First-principles data

wurtzite AlN ((0001) film at -2% biaxial strain, single domain) was studied in r2SCAN+rVV10 (remark: not checked against measurements), where its elastic constant C11 equals 448 GPa, its elastic constant C12 equals 172 GPa, its elastic constant C13 equals 110 GPa, its elastic constant C33 equals 444 GPa and its elastic constant C44 equals 114 GPa. PtSi (amorphous) (melt-quenched) was studied in PBEsol (remark: a learned potential made the glass), where its shortest distance from Pt to the nearest Pt equals 2.63 Å, its shortest distance from Pt to the nearest Si equals 2.26 Å and its shortest distance from Si to the nearest Si equals 2.33 Å. Y substituting for Hf paired with an O vacancy at the 180° domain wall on (010) in polar orthorhombic (Pca2₁) HfO2 (with the tetragonal pattern reversed and the polar layers in register, which is locally Pbca, charge +1, defect at (0, 0, 0) and (0.25, -0.25, -0.25) of the non-polar parent's cell, 3-fold O site, one defect per 53 Å² of wall, wall moving with oxygen crossing the cation plane) was studied in r2SCAN on r2SCAN+rVV10 geometries (remark: not checked against measurements; the defect partly reverses its neighbours; the defect changes its form as the wall passes; a layer can be half reversed, so the wall's places are only nominal; a lower path may be missing; uncorrected for its images' field, which can attract the wall), where its barrier for the wall to step through the defect (easier direction) equals 1.134 eV, its barrier for the wall to step through the defect (harder direction) equals 1.304 eV, its highest overall climb for the wall to pass the defect (easier direction) equals 1.335 eV and its highest overall climb for the wall to pass the defect (harder direction) equals 1.412 eV. Within TASK on r2SCAN geometries, 4H-SiC (P63mc) with As on 2.08% of the Si sites (1.0×10²¹ cm⁻³) (periodic array of neutral dopants, site beside 4 C (quasi-cubic), at the undoped r2SCAN lattice, site symmetry 3m, no spin-orbit coupling) (remark: not checked against measurements; another form is close in energy, and other methods may prefer it) is found to have a number of free electrons per dopant of 1. Within PBE0-D3(BJ), the gas-phase reaction AlCl2 → AlCl + Cl (remark: not checked against measurements) is found to have a bond dissociation enthalpy at 298 K of 304.7 kJ/mol and a reaction entropy at 298 K and 1 bar of 103 J/(mol K). Within r2SCAN+rVV10, a freestanding (001)-oriented tetragonal Hf0.5Zr0.5O2 (P42/nmc) thin film with a thickness of 6 cation layers (indexed on a 3.6 × 3.6 × 5.2 Å cell, Hf and Zr in alternate planes, with 2 HCl taken up on each face per 26 Å² cell) (remark: not checked against measurements) is found to have a change from the bulk in the spacing between cation layers 1 and 2 (counted from the surface, mean of both faces) of -1.1 %, a change from the bulk in the spacing between cation layers 2 and 3 (counted from the surface, mean of both faces) of 0.1 % and a change from the bulk in the spacing between cation layers 3 and 4 (counted from the surface, mean of both faces) of 0.1 %. Within r2SCAN + harmonic transition-state theory on rescaled RPBE geometries and vibrations, interstitial N diffusion in cobalt in P6_3/mmc (ferromagnetic, in the slowest direction, along [001]) (remark: the same calculation in RPBE missed its lab check on diffusivities; this functional tends to overestimate metals' moments) is found to have a log10 of the diffusivity in m²/s (100 °C) of -27.3, a log10 of the diffusivity in m²/s (400 °C) of -18.1, a log10 of the diffusivity in m²/s (800 °C) of -13.9, an activation energy of diffusion (Arrhenius slope at 400 °C) of 1.53 eV and a log10 of the diffusion prefactor D0 in m²/s (400 °C) of -6.7. Within r2SCAN+rVV10, isolated Ti atom on defective free-standing ML GaSe (one V_Se, upper face) (remark: this method missed its lab check; a lower state that displaces an atom of the sheet isn't counted) is found to have a binding energy (at its deepest site, against the free atom, positive if bound) of 4.58 eV, an energy relative to bulk Ti (at its deepest site) of 0.30 eV and an energy relative to an adatom on the pristine sheet (at its deepest site) of -3.44 eV. the NiI + H⁺ dissociation channel of the isolated, rearranged NiHI⁺ ion was studied in ωB97M-V//ωB97X-D3(BJ) (remark: not checked against measurements), where its dissociation energy at 0 K equals 7.61 eV. 5-layer WSe2 with AbA BaB AcA BaB AbA stacking (sites lettered from the bottom, anions in capitals) was studied in rev-vdW-DF2 (remark: not checked against measurements), where its calculated band gap equals 1.04 eV. Within DD-r2SCAN, interstitial N in InGaZnO4 in P2/m (with its cations ordered, net spin 0 μB at charge +5 and 1 μB at charge +4) (remark: a lower electronic state was found; one charge is never the lowest (negative U); an unsure charge correction; such values missed their lab check) is found to have an emission width at 0 K (electron capture at charge +5) of 0.47 eV. An O atom (neighbours Ga at 1.83 Å (which has 4 O), Ga at 1.83 Å (4 O), In at 2.14 Å (6 O)) in amorphous 2:1:2 indium-gallium-zinc oxide (defect-free, quenched sample 3, 1 eV broadening, energy scale calibrated to ZnO's measured peak) was studied in r2SCAN with half a core hole (remark: such values missed their lab check; a learned potential made the glass), where its onset of the O K-edge absorption (where the cross-section reaches 0.25 Mb) equals 532.90 eV, its centroid of the O K-edge absorption (over 528 to 548 eV) equals 539.39 eV and its peak energy of the O K-edge absorption (the only peak) equals 538.3 eV.